Calculated properties

Formula	Symmetry	System	Method	Formation energy [eV atom⁻¹]
Pd2Ir2S5	No. 7	-	r2SCAN+rVV10	-0.39
MnVSiO5	No. 9	-	HSE06 hybrid DFT	-2.54
ScAlSe3	No. 12	non-spin-polarized	r2SCAN+rVV10	-1.46
ScSn3Bi5	No. 156	-	r2SCAN+rVV10	-0.11
ZnAlN	No. 156	-	r2SCAN meta-GGA	-0.93
PdScTe3	No. 99	-	r2SCAN+rVV10	-0.69
Mg2CdBi2	No. 115	-	r2SCAN meta-GGA	-0.16
Ta3AgSi	No. 8	-	r2SCAN meta-GGA	-0.27
Ti2GeO3	Amm2	-	r2SCAN+U	-2.57
TaRh3Si	No. 62	-	r2SCAN meta-GGA	-0.76
La2Tc3O9	No. 74	-	HSE06 hybrid DFT	-2.32
SrCuF4	Pnma	-	r2SCAN meta-GGA	-3.03
As4Te4	No. 14	-	r2SCAN meta-GGA	0.04
CuAu2GeP2	No. 9	-	r2SCAN+rVV10	0.03
ZrWTe4	P312	-	r2SCAN+rVV10	-0.56
Cu2Ni2O5	No. 12	-	r2SCAN+U	-0.87